First-principles data

According to r2SCAN meta-GGA, F on O's site next to F on O's site in monoclinic HfO2 (P21/c) (charge -2, on the O site with 3 Hf at 2.04 to 2.14 Å, atom: F with 3 Hf at 2.16 to 2.80 Å, 1 F at 2.29 Å and 4 O at 2.43 to 2.74 Å, part of the defect) has a Bader charge of F (ground state) of -0.80 e.